MgMnSe2 in P-4m2, +2% biaxial strain in the (001) plane / TASK / average electron effective mass: 1.42 m₀
sodium tetrathioarsenate in I-43m / PBEsol / average electron effective mass: 0.56 m₀
ScInS2 in P63/mmc, +1% biaxial strain in the (10-10) plane / MGGAC / average electron effective mass: 0.44 m₀
ZrP2O6H2 in P-3m1, +1.6% biaxial strain in the (0001) plane / HSE06+D3 / average electron effective mass: 0.94 m₀
ordered ZnS0.75Te0.25 in Pm / PBEsol / average electron effective mass: 0.16 m₀
Mg3Zn3S2Se4 in P3m1, at 2 GPa / WC / average electron effective mass: 0.16 m₀
LuScH2ClI3 in P3m1 / LDA (remark: doubtful) / average electron effective mass: 1.04 m₀
corundum-type Mg4Ta2O9, +1.5% biaxial strain in the (0001) plane / r²SCAN / average electron effective mass: 1.08 m₀
Li2BaSiO4 in I-42m, -1% biaxial strain in the (100) plane / r²SCAN+rVV10 / average electron effective mass: 0.53 m₀
CdZn4S2Se3 in Imm2 / r²SCAN+rVV10 / average electron effective mass: 0.14 m₀
C26H26S2 in P-1, at 1 GPa / HSE06+D3(BJ) (remark: doubtful) / average electron effective mass: 2.83 m₀
KNaTlPO4 in I-4 / PBEsol / average electron effective mass: 0.79 m₀
ordered Zr0.75Ti0.25O2 in I-42m, -0.8% biaxial strain in the (001) plane / HLE17 / average electron effective mass: 3.46 m₀
double perovskite Ba2YSbO6, +2.25% shear strain between [110] and [001] / mBJ (remark: doubtful) / average electron effective mass: 0.53 m₀
ordered K0.25Na0.75I in Cmmm / r²SCAN / average electron effective mass: 0.31 m₀
33R-carborundum, at 4 GPa / PBEsol / average electron effective mass: 0.48 m₀; vs measured: SiC (α, P63mc) at ambient pressure: electron mass = 0.6 m_e (averaged effective mass)
Ba2AgSbO6 in I4/m, -2.4% uniaxial strain along [001] / revTPSS / average electron effective mass: 2.29 m₀
HgCdTe2 in R3m / r²SCAN (remark: doubtful: the gap is so narrow that the bands may be inverted) / average electron effective mass: 0.02 m₀
LiH3O2 in C2/m, -0.75% biaxial strain in the (001) plane / r²SCAN+D3(BJ) / average electron effective mass: 0.55 m₀
CsYbO2 in R-3m / PBEsol / average electron effective mass: 0.43 m₀
lanthanum monosilicate in C2/c / PBEsol / average electron effective mass: 0.70 m₀
Ba2Ag2ZnO2Te2 in I4/mmm / r²SCAN / average electron effective mass: 0.12 m₀
KGaBr6 in P1, -2% uniaxial strain along [001] / LDA (remark: doubtful: the k-points may have missed a band edge, or a crossing of bands) / average electron effective mass: 2.83 m₀
Cu2HgTiS4 in I-42m, +2.25% uniaxial strain along [100], other dimensions held / WC / average electron effective mass: 0.67 m₀
Gd2CN2O2 in P-3m1, -0.75% biaxial strain in the (0001) plane / MS1 (remark: doubtful) / average electron effective mass: 4.97 m₀
SeOI2 in P21/m, on the lattice of SOI2 / rev-vdW-DF2 / average electron effective mass: 0.33 m₀
CH4N2Se in P21212, at 1 GPa / HSE06+D3 / average electron effective mass: 1.15 m₀
GaBiTa2O8 in Cm / r²SCAN (remark: doubtful) / average electron effective mass: 4.71 m₀
C20H17ClN2O4 in P1 / HSE06+D3 (remark: doubtful) / average electron effective mass: 5.17 m₀
Li2RaPbSe4 in I-42m / sX-LDA / average electron effective mass: 0.39 m₀
CaTa2O6 in P4/mmm / r²SCAN (remark: doubtful) / average electron effective mass: 0.43 m₀
Bi3NbO7 in C2221, +2.4% biaxial strain in the (010) plane / TM / average electron effective mass: 0.61 m₀